DFT results

kesterite Cu2ZnSnSe4 (I-4), +2% uniaxial strain along [110]
functional: DFT (PBEsol)
E_strained − E_unstrained: 1.938 meV per atom
σ (uniaxial, tension positive): 1.407 GPa

MgAg2SiTe4 (I-4)
functional: MACE-MPA-0 (machine-learned potential)
bulk modulus B: 37 GPa